DFT results

With PBEsol, we obtain for HfSiTi (No. 216) a net spin moment of 0.97 μB per atom.

With r²SCAN, we obtain for Co2P (Fm-3m) (on the lattice of Ir2P) a net spin moment of 0.00 μB per atom.

Calculations on HfNi2 (Fd-3m) (on the lattice of HfW2) with PBEsol yield a net spin moment of 0.00 μB per atom.

Calculations on LuNi2Sn (No. 225) (at the lattice parameters of LiNi2Sn) with LDA yield a net spin moment of 0.00 μB per atom.

Calculations on AlCo2Ta (No. 123) (at the lattice parameters of TaRu2Al) with PBEsol yield a net spin moment of 0.50 μB per atom. Experimentally, unstrained AlCo2Ta (L2_1, Fm-3m) has a saturation moment per atom of 0.375 μB.

With PBEsol, we obtain for LiNi2Si (Fm-3m) (on the lattice of LiCu2Si) a net spin moment of 0.00 μB per atom.

With PBEsol, we obtain for CdCo2Ge (No. 225) a net spin moment of 0.13 μB per atom.

With PBEsol, we obtain for Ni2Si (No. 139) (at the lattice parameters of Pt2Si) a net spin moment of 0.00 μB per atom.

Calculations on MoSiV (No. 216) with PBEsol yield a net spin moment of 0.35 μB per atom.

Calculations on IrNi (P-3m1) with PBEsol (remark: doubtful) yield a net spin moment of 0.03 μB per atom.

With revPBE, we obtain for A15 CoV3 (at the lattice parameters of V3Ir) a net spin moment of 0.00 μB per atom.

Calculations on CaNi2 (Fd-3m) (on the lattice of CaPd2) with r²SCAN yield a net spin moment of 0.20 μB per atom.

Calculations on VZr2CN2 (I4mm) with PBE yield a net spin moment of 0.20 μB per atom.

Calculations on perovskite F3KV with HSE06 (remark: not the ground state) yield a net spin moment of 0.60 μB per atom.

With PBEsol, we obtain for SiVW (No. 216) a net spin moment of 0.32 μB per atom.

Calculations on Ru2Si (P-62m) (on the lattice of Pd2Si) with SCAN yield a net spin moment of 0.28 μB per atom.

With PBEsol, we obtain for Cl6Cs2NaV (No. 225) a net spin moment of 0.20 μB per atom.

With B3LYP, we obtain for AsCoTi (No. 216) (at the lattice parameters of TiCoSb) a net spin moment of 0.00 μB per atom.

Calculations on TiWCuNi (F-43m) (on the lattice of TiWMoNi) with PBE yield a net spin moment of 0.15 μB per atom.

Calculations on NiS (No. 194) (at the lattice parameters of NiSe) with LDA yield a net spin moment of 0.00 μB per atom.

Calculations on C2V (No. 191) (at the lattice parameters of VB2) with r²SCAN yield a net spin moment of 0.21 μB per atom.

Calculations on Ge2HfV (No. 123) with PBE (remark: not the ground state) yield a net spin moment of 0.23 μB per atom.

Calculations on double perovskite Ba2IrLaO6 (No. 148) (at the lattice parameters of Ba2LaTaO6) with PBE yield a net spin moment of 0.20 μB per atom.

Calculations on antiperovskite CCdNi3 (at the lattice parameters of Ni3CdN) with PBE yield a net spin moment of 0.00 μB per atom.